Calculated properties

At the HSE06 level, Pt in an interstitial position in θ-Al2O3 (in the lowest form on its migration path) (remark: not checked against measurements) shows a P_min (q = 0), lowest principal value of the elastic dipole tensor Pij (P > 0 for expansion) of 16.6 eV, an intermediate principal elastic dipole component, charge 0 (sign convention: positive = expansive) of 25.5 eV and a maximum eigenvalue of the elastic dipole tensor Pij for q = 0 (positive = expansive) of 31.7 eV.

At the HSE06 (partly with r2SCAN force constants) + T-matrix and Boltzmann transport level, Y incorporated on the In sublattice in rhombohedral ZnInGaO4 in R3m, No. 160 (ordered model, neutral, 1e20 defects/cm³, 300 K, relaxation-time approximation) (remark: the same calculation in r2SCAN missed its lab check; the real, disordered material conducts heat much less well) shows a cutoff phonon mean free path for 50% accumulation of κ_lat of 150 nm.

At the HSE06 ΔSCF level, an N atom (bonded to 4 Ga at 1.89 to 1.96 Å; 3.4 Å from the defect's centre; 1.6 Å into the GaN from the interface at the Ga face (0001) of GaN) at an N vacancy with added F (charge 0; 0.4 Å into the GaN from the interface at the Ga face (0001) of GaN) in a stack of Al2O3/GaN(0001) (remark: atoms' shifts narrowly missed their lab check; one small model of the interface; the glass has partly ordered) shows a N 1s binding energy shift referenced to the average in the interior of defect-free GaN of 0.22 eV.

According to harmonic transition-state theory on optB88-vdW//rev-vdW-DF2, bond cleavage in CH3CH2OH* yielding CH2CH2OH* and H* on the (111) facet of Rh after preadsorption of 1.9 C5H4Et per nm² (1.57 nm² cell) (remark: the same calculation in rev-vdW-DF2 missed its lab check on clean surfaces' barriers; any barrier to entering the layer is left out) has a log10(reaction probability per collision from the gas) at 300 °C, site blocking by the layer ignored of -5.0.

According to r2SCAN+rVV10, one N2 molecule in GeSe in the amorphous state (at one cell's lowest site, centred 3.34 Å from the nearest atom of the undisturbed glass, closest contact N to Ge 3.35 Å) (remark: not checked against measurements; a learned potential made the glass) has a binding energy of the dissolved species in the host (free gas as zero, negative if bound) of -0.20 eV and a ΔZPE of dissolution of 0.02 eV.

According to HSE06, a N–Ga defect pair (N_{O}–Ga_{i}) in monoclinic Ga2O3 (charge +1, spin 1/2, on the O site with 3 Ga at a mean 1.87 Å, about Cs symmetry, nucleus: O with 3 Ga at 1.83 to 1.85 Å, 1.85 Å from the atom with the most spin) (remark: this charge is never the stable one) has a ¹⁷O Fermi contact term of -98.1 MHz, an anisotropic ¹⁷O hyperfine coupling constant b (A∥ = a + 2b) of -8.72 MHz, an oxygen-17 quadrupole coupling constant (QCC) of 5.71 MHz, a quadrupole asymmetry parameter of 0.19, a ∫(ρ↑ − ρ↓) dV over the atom's Voronoi cell of 0.065 electrons and a s-projected spin magnetization within the atom's PAW sphere of 0.011 electrons.

At the r²SCAN level, a Zn atom (bonded to 5 O; 3.68 Å from the defect) at interstitial H (charge -1; as a hydroxyl; nearest metals Ga at 2.5 Å, In at 2.7 Å, In at 2.9 Å, In at 2.9 Å and In at 3.0 Å) in amorphous In-Ga-Zn oxide (In:Ga:Zn = 3:2:1) (remark: not checked against measurements; a learned potential made the glass; it may ionize in a larger cell; metals trap two of the electrons, and in HSE06 such forms are almost never as stable as charge +1; includes a lasting rearrangement of the glass; without the cell's charged background, about 0.2 eV higher per unit of positive charge; with the core hole its sign may differ) shows an initial-state Zn 1s core-level binding energy shift relative to the Zn average in the defect-free film of 0.01 eV and a ΔEB(Zn 1s, initial state) with respect to the same site in the defect-free cell of 0.07 eV.

At the HSE06 level, a Sn–Li defect pair (Sn_{Hf}–Li_{i}) in m-HfO2 (net spin 0 μB at charge +1 and 1 μB at charge 0) (remark: one charge is never the lowest (negative U)) shows a (1+/0) CTL above the VBM of 4.56 eV and a (1+/0) CTL below the CBM of 1.16 eV.

According to r²SCAN, C_Sb at the Ga core of the 90° Shockley partial dislocation in cubic GaSb in F-43m, No. 216 (Burgers vector 1/6⟨112⟩, line along ⟨110⟩, glide plane (111), core structure: glide set, with the double-period reconstruction, one defect per 17.3 Å of line) (remark: this method missed its lab check in Si; includes the potential of a charged line, which depends on the cell) has an Eb to the dislocation (Eb > 0 attractive), EF − E_VBM = 0.07 eV of 0.32 eV and an Eb to the dislocation (Eb > 0 attractive), EF − E_VBM = 0.37 eV of 0.20 eV.

At the transition-state theory with Eckart tunneling on PW6B95-D3(BJ)//ωB97X-D3(BJ) level, the gas-phase silylation Ir(acac)3 + SiH4 → Ir(SiH3)(acac)2 + Hacac (Hacac: acetylacetone (enol), acac: acetylacetonate) (remark: not checked against measurements; part of the path wasn't followed, so the barrier may be higher) shows a log10 k_HPL at 100 °C (k in cm³/molecule/s) of -25.0, a log10 k_HPL at 200 °C (k in cm³/molecule/s) of -22.4, a log10 k_HPL at 300 °C (k in cm³/molecule/s) of -20.6 and a log10 k_HPL at 400 °C (k in cm³/molecule/s) of -19.4.

According to DD-PBE0 on HSE06 geometries, a Si–vacancy defect pair (Si_{As}–V_{As}) in GaAs (charge +1, spin 1/2, about Cs symmetry, nucleus: Si with 4 Ga at 2.35 to 2.42 Å, part of the defect, 6.15 Å from the atom with the most spin) (remark: this charge is never the stable one) has a ∫(ρ↑ − ρ↓) dV over the atom's Voronoi cell of 0.002 electrons.

At the HSE06 ΔSCF on r2SCAN+rVV10 geometries level, an N atom (in C8H24N4Ta; bonded to 2 C and Ta; N-C 1.44 to 1.46 Å, N-Ta 2.00 Å; one of 3 alike) of reacted Ta(NMe2)5 (split into C8H24N4Ta (on Ge) and C2H6N (on Ge)) on clean Ge(100)-p(2×2) surface with asymmetric dimers (coverage 0.78 per nm²) (remark: not checked against measurements; other products may be lower) shows a N 1s core-level shift vs. N bonded to 2 C and Ta in gas-phase Ta(NMe2)5, averaged over 5 such atoms of 0.09 eV.

At the PBEsol level, diffusion of Ti along the fcc Cu Σ5 (210)[001] symmetric tilt GB (remark: the same calculation in r2SCAN missed its lab check) shows a vacancy-mediated migration barrier of substitutional Ti on Cu sites along [001], as an Ti–vacancy pair of 1.02 eV, a migration energy of the Ti interstitial or interstitialcy along [001] of 1.43 eV and a migration energy of the Ti interstitial or interstitialcy along [1-20] of 1.43 eV.

According to r2SCAN+rVV10, the band of the bend of SiH bonded to three Si (2 modes per cell) beside the reacting site before the step SnH4(g) → SnH3* + H* (at two bonded surface atoms (bare Si and bare Si)) on otherwise H-covered Si(110) (1.3 nm² cell) has an intensity-weighted band center in the harmonic approximation of 626 1/cm and a harmonic freq. (deuterated, H → D) of 469 1/cm.

According to r2SCAN + harmonic transition-state theory, a dangling-bond center As2O≡In• near the interface between Al2O3 and an In-terminated InAs(001) substrate (0.7 Å into the InAs from interface 2, the lower cation-terminated (001) face of InAs against Al2O3, total charge +1, reaction: In-H → bare In + H in a nearby bond) (remark: one path at one site in one model; may include a change elsewhere in the stack; only H's modes are counted, with one too many at the saddle; no tunnelling; not checked against measurements) has a kr,H/kr,D at 125 °C of 1.0 and a kr,H/kr,D at 400 °C of 1.0.

At the ωB97M-V//ωB97X-D3(BJ) level, gaseous Co(Me-amd)(HCOO) (Me-amd: N,N'-dimethylacetamidinate) shows a doublet energy relative to the quartet state of 40.6 kJ mol⁻¹.

At the r²SCAN level, an O vacancy with added NH near the interface of SiO2 on Si(001) (model 2) (0.8 Å into the Si from interface 1) (remark: one site in one model; shallow levels aren't counted) shows a Fermi-level-independent charge state within the band gap of Si of 0.00 e.

At the HSE06 on r2SCAN geometries level, a Ga atom (bonded to 5 O at 1.83 to 2.25 Å) in amorphous Ga-Zn-O with Ga:Zn = 5:1 (defect-free, quenched sample 4) (remark: such values missed their lab check; a learned potential made the glass) shows a ⁷¹Ga quadrupolar coupling constant C_Q of 25.3 MHz.

According to PBEsol ΔSCF on r2SCAN+rVV10 geometries, a surface N atom (bonded to 5 Ti, and to Si of the adsorbate; 0.1 Å above the adsorbate-free surface's top heavy atom) beside intact adsorbed SiF2 on clean TiN(100) surface (coverage 0.86 per nm²) (remark: its lab check passed, but had no case like this) has a N 1s binding energy (referenced to the Fermi level, calibrated to one measured line) of 397.46 eV and a ΔBE(N 1s) vs. the substrate peak of 0.02 eV.

At the rev-vdW-DF2 level, the reaction Ni(iPr-amd)2(g) + Al(CH3)3(g) → NiAl(s) + HiPr-amd(g) + CH3CHCH2(g) + 5/3 CH3CCH(g) + CH3CN(g) + HCN(g) + 25/6 H2(g) (HiPr-amd: N,N'-diisopropylacetamidine, iPr-amd: N,N'-diisopropylacetamidinate) (remark: this method missed its lab check, putting depositions too far uphill) shows an electronic energy of reaction of 5.88 eV, a ΔrG at 200 °C, pi = 1 bar for every gas of -0.61 eV, a ΔrG at 300 °C, pi = 1 bar for every gas of -1.73 eV and a ΔrG at 400 °C, pi = 1 bar for every gas of -2.86 eV.

At the non-spin-polarized r2SCAN+rVV10//rev-vdW-DF2 level, the reaction NH* + O* → OH* + N* on tetragonal MoSi2(110) (remark: the same calculation in rev-vdW-DF2 missed its lab check; these minima needn't be the lowest) shows an ETS − E_min, with min the local minimum just before the transition state of 0.968 eV and a reverse barrier from the local minimum just after the transition state of 0.790 eV.

According to HSE06, F incorporated on the O sublattice in tetragonal ZrSiO4 in I41/amd, No. 141 (net spin 1 μB at charge 0 and 0 μB at charge -1, in a metastable form at charge 0) (remark: one charge is never the lowest (negative U); such energies were too low in their lab check) has a vertical luminescence energy for conduction-band electron capture, initial defect charge 0 of 0.12 eV, a vertical optical ionization energy, electron to the conduction band, initial charge state -1 of 3.61 eV, a vertical transition energy for radiative hole capture, initial charge state -1 of 2.85 eV and a vertical photoionization energy for hole emission from charge state 0 of 6.34 eV.

According to LC-ωPBE-D3(BJ)/SMD//B3LYP-D4, H2O2/NH3 oxidation of the Si-H bond in the SiGe cluster model SiH(GeH3)2-H, in water (3 further explicit waters, etchant at 1 mol/L, its parts already together, multistep oxidation) (remark: this method missed its lab check) has a Gibbs free energy barrier at 25 °C (largest rise from the reactants or any preceding minimum) of 138.8 kJ mol⁻¹ and a log10(k_Eyring/s⁻¹) per bond at 25 °C with 1 mol/L pre-associated etchant of -11.5.

At the HSE06 on r2SCAN geometries level, an In atom (bonded to 6 O; 3.30 Å from the defect) at an O vacancy (charge +2; the missing O was bonded to 3 In and 1 Ga; nearest metals In at 1.9 Å, In at 2.2 Å, Ga at 2.4 Å, In at 2.6 Å and In at 3.3 Å) in amorphous In-Ga oxide (In:Ga = 3:1) (remark: such values missed their lab check, which had only other elements; a learned potential made the glass) shows a ¹¹⁵In quadrupolar coupling constant C_Q of 314 MHz.

According to r2SCAN+rVV10, a C atom (in C12H10Co2O6; bonded to 3 C and Co) of reacted dicobalt hexacarbonyl tert-butylacetylene (rearranged) on hydroxylated (-111) surface of monoclinic ZrO2 with 4.5 bridging OH groups per nm² (coverage 0.75 per nm²) (remark: other products may be lower) has a d_min(C–C) of 1.42 Å, a maximum C–C bond length of 1.51 Å, a carbon–cobalt bond length of 2.11 Å and a height relative to the topmost heavy atom of the surface before adsorption of 3.2 Å.

At the binary-encounter-Bethe (BEB) theory on Hartree-Fock orbitals with an ωB97M-V threshold level, gaseous MoO2(NH2)(iPr-amd) (name: amido(N,N'-diisopropylacetamidinato)dioxomolybdenum) (remark: not checked against measurements) shows a total electron-impact ionization cross section Q_ion(8 eV) of 0.00458 Å², a total electron-impact ionization cross section Q_ion(10 eV) of 0.357 Å², a total electron-impact ionization cross section Q_ion(12 eV) of 0.847 Å², a total electron-impact ionization cross section Q_ion(15 eV) of 2.82 Å², a total electron-impact ionization cross section Q_ion(20 eV) of 9.17 Å² and a total electron-impact ionization cross section Q_ion(30 eV) of 19.5 Å².

At the r2SCAN+rVV10 level, the reaction Sn-O + NH3 → Sn-NH2 + H-O of one molecule with one Sn-O bond in SnO2 in the amorphous state (at one 2.01 Å bond picked for a low transition state, with the attacked Sn bonded to 6 O, and the leaving O to 3 Sn at angles of 132° and 138° to the bond, at the transition state) (remark: a learned potential made the glass; other bonds change too; the attacked bond doesn't fully break) shows an imaginary-mode wavenumber with the rest of the host held rigid of 463 1/cm, a Sn(attacked)–O(leaving) distance of 2.02 Å, an internuclear distance r between the attacked tin and the nitrogen of the attacking molecule of 2.91 Å, a d(N_molecule–H_transferred) of 1.42 Å and a leaving O–transferred H separation of 1.11 Å.

At the r²SCAN level, interstitial Sb in cubic Y2O3 in Ia-3 (in the lowest form on its migration path) (remark: a rival form or path lies close; not checked against measurements) shows a charge-state -1 relaxation volume, Fermi level pinned to the valence band edge of 28.6 Å³ and a relaxation volume ΔV_rel of the -1 charge state, Fermi energy at the conduction band edge of 24.2 Å³.

At the LAK on r2SCAN geometries level, an O atom (bonded to 1 In and 2 Ga; 2.41 Å from the defect) at an O vacancy with two H 3.5 and 4.1 Å away (charge 0; as two H on metals; the missing O was bonded to 1 In and 2 Ga; the metals nearest to the vacant site are Ga at 2.0 Å, In at 2.0 Å, Ga at 2.3 Å, In at 3.0 Å and In at 3.5 Å) in amorphous In-Ga-O with In:Ga = 1:2 (remark: such values missed their lab check; a learned potential made the glass) shows a ¹⁷O quadrupolar coupling constant C_Q of 5.93 MHz.

At the r2SCAN+rVV10 level, a surface Mg atom (bonded to 5 O, and to O of the adsorbate; 0.1 Å above the adsorbate-free surface's top heavy atom; one of 2 alike) beside reacted hexafluoroacetylacetone (enol) (split into C5HF6O2 (on Mg) and H (on O)) on clean MgO(100) surface (coverage 0.71 per nm²) (remark: other products may be lower) shows a smallest bonded Mg–O distance of 2.02 Å, a maximum bond distance r_max(Mg–O) of 2.20 Å and a Mg–O(ads) bond length of 2.24 Å.

At the ωB97M-V/C-PCM//B3LYP-D4 level, the HF2⁻-induced splitting of the Si–N bond of the water-solvated silicon nitride cluster SiF3-NHSiH3 (6 further explicit waters, etchant at 1 mol/L, associative path) (remark: this method missed its lab check; in ωB97M-V/SMD it lies below a neighboring minimum, so is no barrier from that side; the vibrations don't confirm a saddle) shows a G(TS1) − G(separated reactants) for Si–O formation at 25 °C of 41.9 kJ mol⁻¹.

According to r2SCAN on r2SCAN+rVV10 geometries, adsorbed atomic F on pristine cobalt (0001) substrate (coverage 1.19 per nm²) has a work function after adsorption of 5.13 eV.